Simulation summary

harmonic transition-state theory on optB88-vdW//rev-vdW-DF2 gives the reaction Rh(hfac)(CO)2* + O* → Rh(CF3C(O)CC(CF3)O)(CO)2* + OH* on Rh(111) precovered with 7.6 O per nm² (1.57 nm² cell, hfac: hexafluoroacetylacetonate) (remark: the same calculation in rev-vdW-DF2 missed its lab check on clean surfaces' barriers; the layer rearranges into a higher form than its reference, and a lower one may exist; the layer has a lower arrangement that the search missed; the barrier may be too high, as the path starts above the reactants' lowest state; the search may have missed a lower arrangement of the layer; may be too fast, as any rise to the separated fragments isn't counted) a log10 of the forward rate constant in s⁻¹ at 200 °C, per site at unit coverages of -14.3, a log10 of the forward rate constant in s⁻¹ at 300 °C, per site at unit coverages of -9.6 and a log10 of the forward rate constant in s⁻¹ at 400 °C, per site at unit coverages of -6.3.
harmonic transition-state theory on rev-vdW-DF2 predicts that the O₂* → 2O* step on Ir(211) precovered with hexafluoroacetylacetonate (hfac) at 1.6 per nm² (1.82 nm² cell, hfac: hexafluoroacetylacetonate) (remark: this method missed its lab check on clean surfaces' barriers) has a lg(k_fwd/s⁻¹) at 200 °C of 13.0, a lg(k_fwd/s⁻¹) at 300 °C of 13.0, a lg(k_fwd/s⁻¹) at 400 °C of 13.0 and a log10 of the reverse rate constant in s⁻¹ at 300 °C, per site at unit coverages of -4.4.